DFT results

Zn3STeSe [Cc, No. 9] by HSE06 -> calculated band gap 2.36 eV
Y4C3 [I-43d, No. 220] by r2SCAN -> hole effective mass mh* harmonically averaged over directions 0.223 m_0